Crystal & Space group & Functional & m$_e$* [mₑ] \\
\hline
ZrKNO$_5$ & C2/c & GGA-PBEsol & 0.97 \\